First-principles data

At the GGA-PBEsol level, Pb4Hg2Se3Te3 (Cm) (at 1.5 GPa) shows a near-Fermi-level density of states (DOS, window half-width ≈ 0.4 eV) of 0.258 states/eV per atom. At the HSE03 level, trigonal Ni3Ag6Sn2Bi (P3m1, no. 156) (on the lattice of Ni3Cu6Sn2Bi) shows a near-Fermi-level density of states (DOS, window half-width ≈ 0.4 eV) of 0.271 states/eV per atom. At the r²SCAN level, orthorhombic AgAuGa2Se4 (Ama2, no. 40) shows a near-Fermi-level density of states (DOS, window half-width ≈ 0.4 eV) of 0.168 states/eV per atom and an energy relative to the ordered I-4 structure of 66.12 meV/atom. According to SOGGA, monoclinic BaAg2IrF8 (P2/m, no. 10) (+4.5% biaxial strain in the (100) plane) has a near-Fermi-level density of states (DOS, window half-width ≈ 0.4 eV) of 0.442 states/eV per atom, a spin polarization around the Fermi energy of -44.85 % and a highest spin magnetic moment among all atomic sites of 0.653 Bohr magnetons. According to optB88-vdW, Au7AgCoSn3 (Imm2) (remark: doubtful) has a near-Fermi-level density of states (DOS, window half-width ≈ 0.4 eV) of 0.490 states/eV per atom and a spin polarization around the Fermi energy of -36.49 %. According to AM05, cubic SrMn7O12 has a near-Fermi-level density of states (DOS, window half-width ≈ 0.4 eV) of 0.301 states/eV per atom, a spin polarization around the Fermi energy of 14.57 % and a highest spin magnetic moment among all atomic sites of 3.251 Bohr magnetons. At the HSE06 level, FeCo3Pt4Ni6 (Pm) (remark: doubtful: the cell isn't fully relaxed) shows a near-Fermi-level density of states (DOS, window half-width ≈ 0.4 eV) of 0.318 states/eV per atom, a spin polarization around the Fermi energy of -19.04 % and a highest spin magnetic moment among all atomic sites of 3.453 Bohr magnetons. At the HSE06+D3(BJ) level, Sn4Ta4TeSe3 (I4mm) (+2% biaxial strain in the (001) plane) shows a near-Fermi-level density of states (DOS, window half-width ≈ 0.4 eV) of 0.335 states/eV per atom and an average in-plane normal stress (+ tensile, − compressive) of 3.456 GPa. According to r2SCAN+D3(BJ)-ATM, C10H8Cl2AgI2N2 (P-1) (-1.2% biaxial strain in the (001) plane) has a near-Fermi-level density of states (DOS, window half-width ≈ 0.4 eV) of 0.110 states/eV per atom, an E_strained − E_unstrained of 0.296 meV/atom and an average in-plane normal stress (+ tensile, − compressive) of -0.295 GPa. According to OFR2, orthorhombic ScFeSi (Pnma, no. 62) has a near-Fermi-level density of states (DOS, window half-width ≈ 0.4 eV) of 0.996 states/eV per atom. According to GGA-PBEsol, hexagonal Ba5Ga6 (P-6m2, no. 187) (on the lattice of Ba5Al6) has a near-Fermi-level density of states (DOS, window half-width ≈ 0.4 eV) of 0.616 states/eV per atom, a shear modulus (VRH average) of 17.29 GPa, a Hill Young's modulus EH of 41.88 GPa, an elastic modulus C11 of 50.48 GPa, an elastic modulus C12 of 8.86 GPa and an elastic modulus C13 of 13.32 GPa. At the GGA-PBEsol level, trigonal La9Co2NiBi3 (P-3m1, no. 164) (+2.4% uniaxial strain along [1-100], other dimensions held) (remark: doubtful: the cells may differ in a second way, such as a distortion that only some of them made, so their differences needn't come from the stated change) shows a near-Fermi-level density of states (DOS, window half-width ≈ 0.4 eV) of 0.989 states/eV per atom.